DFT results

According to r2SCAN+rVV10, monoclinic HfO2, space group P21/c, with Ti substituted on 6.25% of the cation sublattice (clamped to the polar phase's (001) plane at +2% biaxial strain, in its own lowest orientation, one quasi-random Hf30Ti2O64 cell) has an effective coordination number of Ti of 5.6, a mean bond length around Ti of 2.000 angstrom, an effective coordination number of Hf of 6.7, a mean bond length around Hf of 2.121 angstrom, an effective coordination number of O of 3.4 and a mean bond length around O of 2.116 angstrom. According to r2SCAN+rVV10, bare Co(0001) with adsorbed Ru(acac)3 (coverage 0.68 per nm², intact) (remark: this method missed its lab check) has an adsorption energy (negative if bound) of -2.34 eV. According to ωB97M-V//ωB97X-D3(BJ), the gas-phase reaction Hf(N(CH3)2)3Cp + SiH3NHSiH3 → Hf(N(SiH3)2)(N(CH3)2)2Cp + HN(CH3)2 (second reactant: a molecular model of an imide bridge; surface modeled: silicon nitride) has a transmission coefficient κ (Eckart tunneling, highest TS, 100 °C) of 1.9, a transmission coefficient κ (Eckart tunneling, highest TS, 200 °C) of 1.5, a transmission coefficient κ (Eckart tunneling, highest TS, 300 °C) of 1.3 and a transmission coefficient κ (Eckart tunneling, highest TS, 400 °C) of 1.2. At the ωB97M-V/SMD//B3LYP-D4 with 12 explicit outer waters level, aqueous [Ru(C4H3O4)(OH)(H2O)4]⁺ (octahedral, doublet, ligand bound by 1 carboxyl O, protonated at carboxyl O; ligand, in any protonation state: maleate) shows a total IAO charge on the outer water molecules of 0.49 e.